Simulation summary

[ωB97M-V//ωB97X-D3(BJ)] dissociation of SnCl₄(NH₃)⁺ into SnCl₄⁺ and NH₃ in the gas phase (remark: not checked against measurements): energy change on dissociation at 0 K = 1.85 eV
[r2SCAN+rVV10] t-Hf₀.₅Zr₀.₅O₂ (100) slab in vacuum (P42/nmc, 8 cation layers), indexing basis (a, b, c) = (3.6, 3.6, 5.2) Å, interleaved Hf and Zr planes, ε∥ = -3% (biaxial), both faces bare (remark: not checked against measurements; the film left that phase as it relaxed, and what it became depends on the search): eff. coordination no., cation layer 7 from the higher-vacuum-level side = 6.5, eff. coordination no., cation layer 8 from the higher-vacuum-level side = 5.5
[rev-vdW-DF2//r2SCAN+rVV10] Cl-covered Si(001)-2×1, reaction H(g) + Cl* → HCl(g) (abstraction by a radical) at a surface Si atom, 2.36 nm² cell (remark: not checked against measurements): reactant adsorption energy (negative if bound) = -0.07 eV, reaction energy with both reactants and products at infinite separation = -0.49 eV, pre-desorption reaction energy, from separated reactants to adsorbed products = -0.68 eV, desorption energy of the gas-phase product = 0.19 eV
[harmonic transition-state theory on optB88-vdW//rev-vdW-DF2] step in which adsorbed CH₂C(O)CHCHCHCH and adsorbed O react to give adsorbed CHCHCHCHC(CH)O and adsorbed OH on Ir(211) (remark: the same calculation in rev-vdW-DF2 missed its lab check on barriers; a much lower path may exist): log₁₀(k1/s⁻¹), forward step, per site with θ = 1 for each adsorbed reactant, T = 200 °C = -6.0, log₁₀(k1/s⁻¹), forward step, per site with θ = 1 for each adsorbed reactant, T = 300 °C = -2.6, log₁₀(k1/s⁻¹), forward step, per site with θ = 1 for each adsorbed reactant, T = 400 °C = -0.2, log10 of the reverse rate coefficient in s⁻¹ per surface site at 300 °C, for unit coverages of the reacting species = -2.0
[r2SCAN+rVV10] Si0.5Ge0.5(100)-(2×1), with one H on each dimer atom, etch step (*Ge)2(*SiH)GeH + HF(g) + H2O(g) → (*Ge)2(*SiH)GeF + H2(g) + H2O(g) (HF replacing H, with H2O as the proton's relay), 1.22 nm² cell (remark: one random arrangement of the alloy): lower bound on ν‡, the imaginary frequency at the saddle point = 576 cm⁻¹
[ωB97M-V/SMD//B3LYP-D4 with 12 explicit outer waters plus a DLPNO-CCSD(T) correction found without them] the aqueous equilibrium [TiF(OH)3(H2O)2] + HF ⇌ [TiF2(OH)2(H2O)2] + H2O (remark: not checked against measurements, and ωB97M-V/SMD's mean absolute error on binding constants is 1.8 log units): log_10 K (25 °C) = 8.1
[PBE0-D3(BJ)//ωB97X-D3(BJ)] the gas-phase protolysis Pt(acac)2 + N2H4 → Pt(NH2NH)(acac) + Hacac, Hacac: acetylacetone (enol), acac: acetylacetonate (remark: the same calculation in ωB97M-V missed its lab check on transition metals' reaction enthalpies): enthalpy change of the reaction at 298 K = 63.0 kJ mol⁻¹
[rev-vdW-DF2] HCHO adsorbate on the Al/Co-terminated CoAl(110) facet: C–O bond distance in the adsorbate = 1.39 Å